A neutral tellurium-site vacancy in tetragonal Ag2Pd5Te (space group I4mm) (periodic cell with 32 atoms) was studied in r²SCAN+D3(BJ), where its DOS near EF (about ±0.4 eV) equals 0.494 states/eV per atom.
tetragonal BaGaMg (space group P4/nmm) was studied in PBEsol+D3(BJ), where its DOS near EF (about ±0.4 eV) equals 0.750 states/eV per atom.
As substituting for Bi in Mg3Rh3Bi (space group R-3m) (1 in 4) was studied in DFT (r2SCAN), where its DOS near EF (about ±0.4 eV) equals 0.408 states/eV per atom.
HfZr4N5 (space group I4/mmm) was studied in DFT (PBEsol), where its DOS near EF (about ±0.4 eV) equals 0.316 states/eV per atom.
Within vdW-DF3-opt2, a hafnium dopant on a titanium site in rhombohedral InSTi2 (space group R-3m) (1 out of 14) is found to have a DOS near EF (about ±0.4 eV) of 0.825 states/eV per atom.
A platinum dopant on a palladium site (12-fold site) in monoclinic Pd3SiSr (space group C2/m) (1 out of 18) was studied in r²SCAN+SOC, where its DOS near EF (about ±0.4 eV) equals 0.376 states/eV per atom.
Within hybrid DFT (HSE06), a neutral B interstitial in Y2TaPd9 (space group P4/mmm) (24-atom cell) is found to have a DOS near EF (about ±0.4 eV) of 0.467 states/eV per atom.
tetragonal GaNiZr4 (space group P4/mcc) was studied in DFT (r2SCAN), where its DOS near EF (about ±0.4 eV) equals 1.170 states/eV per atom, its single-crystal elastic constant C11 equals 164.5 GPa, its single-crystal elastic constant C12 equals 109.5 GPa, its single-crystal elastic constant C13 equals 87.43 GPa, its single-crystal elastic constant C33 equals 151.6 GPa and its single-crystal elastic constant C44 equals 23.60 GPa.
Within DFT (PBEsol), neutral antisite nickel on the gallium sublattice in tetragonal Co2Fe2Ga2IrNi (space group P-4m2) (periodic cell with 32 atoms) is found to have a DOS near EF (about ±0.4 eV) of 0.730 states/eV per atom, a near-EF spin polarization of -34.48 % and a largest local magnetic moment (spin contribution) of 2.807 μB.
Within DFT (LDA), a bismuth dopant on a tin site (site 2 of 2) in trigonal Se10Sn4Ta (space group P-3m1) (1 out of 12) is found to have a DOS near EF (about ±0.4 eV) of 0.273 states/eV per atom.
trigonal C2N5Nb4Ta3 (space group P3m1) was studied in r²SCAN+SOC, where its DOS near EF (about ±0.4 eV) equals 0.363 states/eV per atom.
A neutral Nb-on-Te antisite (site 2 of 4) in NbW3Se4Te4 (space group Pm) (24-atom cell) was studied in OFR2, where its DOS near EF (about ±0.4 eV) equals 0.424 states/eV per atom.